According to r2SCAN on r2SCAN+rVV10 geometries, a Si atom (in a molecule with no bond to the surface; bonded to C and 3 Cl) of intact adsorbed Si(nPr)Cl3 on amorphous SiO₂ with a surface OH density of 4.1 nm⁻² (adsorbed at a surface density of 0.69 × 10¹⁴ per cm²) (remark: one small patch, and a learned potential made the glass; the surface is metastable, as it has a lower form) has a net Bader charge of the silicon atom in the ground state of 2.83 e, a net Bader charge of the core-ionized silicon atom, core-hole charge included of 2.08 e and a screening electrons gained by the adsorbate with the core hole (Bader count, which overstates charge transfer) of 0.06.
At the r2SCAN on r2SCAN+rVV10 geometries level, a surface Si atom (bonded to 3 Si, and to Si of the adsorbate; 0.2 Å below the adsorbate-free surface's top heavy atom) beside the adsorbed product of the step SiMe3Cl → SiMe3* + Cl* on clean Si(100)-p(2×2) surface with asymmetric dimers (adsorbed at a surface density of 0.85 × 10¹⁴ per cm²) (remark: the product may have lower forms) shows a net Bader charge of the silicon atom in the ground state of -0.12 e and a net Bader charge of the core-ionized silicon atom, core-hole charge included of -1.45 e.